Crystal, Space group, Method, Result
CoSn, Pm-3m, WC, average DOS within approximately ±0.2 eV of the Fermi level 1.010 states/eV per atom; average band velocity magnitude at E_F 2.365 10⁵ m/s; spin polarisation near the Fermi level -62.59 %; largest on-site spin moment 0.620 Bohr magnetons
SnK2O2, #71, MACE-MPA-0 (machine-learned potential), V/N 22.0 Å³/atom
Y3ScMg4, Im-3m, r2SCAN+SOC, average DOS within approximately ±0.2 eV of the Fermi level 1.168 states/eV per atom
SnTiPb2O6, #107, DFT (PBEsol), hole effective mass m_h* harmonically averaged over directions 0.610 m_e